Calculated properties

When the surface reaction MoO2Cl2_ads → MoO2Cl_ads + Cl_ads on Mo(110) with 8.0 × 10¹⁴ cm⁻² of preadsorbed Cl (1.12 nm² cell) is calculated with harmonic transition-state theory on RPBE//rev-vdW-DF2 (remark: the layer rearranges into a higher form than its reference, and a lower one may exist; may be too fast, as any rise to the separated fragments isn't counted; the reactant is unbound in this method, so this means little), the log10(kf/s⁻¹) at 200 °C is 8.2, the log10(kf/s⁻¹) at 300 °C is 9.0 and the log10(kf/s⁻¹) at 400 °C is 9.6.